DFT results

[GGA-PBEsol] monoclinic Si4TaW (C2/m, no. 12), (100) surface plane, 8.0 Å thin film: WF = 4.30 eV
[DFT-LDA] orthorhombic IrPtSi2 (Pmc21, no. 26), (010) surface plane, 18.2 Å thin film: WF = 4.82 eV
[GGA-PBE] orthorhombic distrontium copper trioxide (Sr2CuO3) (Immm, no. 71), (100) surface plane, 5.3 Å thin film: WF = 3.40 eV
[GGA-PBEsol] orthorhombic manganese monophosphide (MnP) (Pnma, no. 62), (001) surface plane, 11.6 Å thin film (remark: doubtful): WF = 5.06 eV
[GGA-PBEsol] orthorhombic tungsten semicarbide (W2C) (Pbcn, no. 60), (001) surface plane, 10.4 Å thin film: WF = 4.03 eV; vs observed: W2C (phase not stated): work function 3.8 eV
[WC] W2MoSi6 (C2/m), (100) surface, 3.9 Å film: WF = 4.76 eV
[DFT-LDA] trigonal ordered Sn1.5Ge0.5C (P3m1, no. 156), (11-20) surface plane, 5.6 Å thin film: WF = 4.69 eV
[GGA-PBE] hexagonal ordered TaAs0.5P0.5 (P-6m2, no. 187), (11-20) surface plane, 10.1 Å thin film: WF = 4.26 eV
[DFT-LDA] tetragonal BCaGeP (P4/nmm, no. 129), (100) surface plane, 8.0 Å thin film: WF = 3.93 eV
[PBE+D3(BJ)] 4Hb-TaSe2 (P63/mmc), sheet, 4 layers (remark: doubtful): WF = 5.40 eV
[r²SCAN] fcc ytterbium (Fm-3m, no. 225), (001) surface plane, 5.4 Å thin film (remark: doubtful): WF = 2.41 eV; vs observed: Yb (Fm-3m): work function 2.5 eV (thermionic)
[GGA-PBEsol] Hf3SnSe8, sheet: WF = 5.65 eV